[MS0] Al4NbZr (F-43m), biaxial ε∥ = +0.5%, (001) plane: volume = 16.8 Å³ per atom
[r2SCAN+D3(BJ)-ATM] SnZnKRb (P21/m): volume = 36.4 Å³ per atom
[PET-OMAD-S (machine-learned potential)] ordered Ta0.5Nb1.5Au3 (Amm2): volume = 16.9 Å³ per atom
[SevenNet-l3i5+D3(BJ) (machine-learned potential)] LaGaO2S (P4mm): volume = 16.7 Å³ per atom
[LDA] ZrTiSi2O8 (Immm): volume = 9.5 Å³ per atom
[PBEsol] VWNbO9 (P3m1) (remark: doubtful): volume = 13.8 Å³ per atom
[r2SCAN] AgAuCaBa (Amm2): volume = 30.5 Å³ per atom
[PET-MAD-S 1.6 (machine-learned potential)] In4SiGeS2Te4 (Amm2), P = 1 GPa: volume = 25.9 Å³ per atom